Calculated properties

When an In vacancy with added H near the interface of amorphous HfO2 on amorphous In3GaZn2O8 (3.2 Å into the amorphous In3GaZn2O8 from interface 1) is calculated with TASK (remark: one site in one model; shallow levels aren't counted), the lowest-formation-energy charge state with the Fermi level at the valence band edge of amorphous In3GaZn2O8 is 0.00 e and the q at E_F = E_CBM of amorphous In3GaZn2O8 is -2 e.